DFT results

Within HSE06 ΔSCF on r²SCAN geometries, a Hf–B defect pair (Hf_Si–B_Si) in low quartz (silicon dioxide) (charge -1, atom: B with 4 O at 1.46 to 1.49 Å, part of the defect) (remark: such values missed their lab check, which had only other elements) is found to have a B 1s BE shift referenced to the boron-on-silicon defect with charge -1 of -0.40 eV. A N vacancy defect in c-boron nitride (charge +1, atom: B with 3 N at 1.52 Å, 1.7 Å from the defect) was studied in HSE06 ΔSCF on r²SCAN geometries (remark: such values missed their lab check, which had only other elements), where its binding-energy shift of the B 1s photoemission peak from its position in the defect-free material equals 0.34 eV.